Computed values

We ran r2SCAN on the Ru interstitial (Ruᵢ) in cubic BAs (No. 216) (in the energetically most favorable arrangement on its migration route) (remark: not checked against measurements) and found that its isotropic elastic dipole in charge state 0 (positive for lattice expansion) is 14.0 eV. When interstitial Mn in zinc-blende AlAs (F-43m) (in the lowest form on its migration path) is calculated with r2SCAN (remark: not checked against measurements), the triply degenerate eigenvalue of the elastic dipole tensor (q = +2, EF = Ev, > 0 for dilatation of the crystal) is 6.1 eV.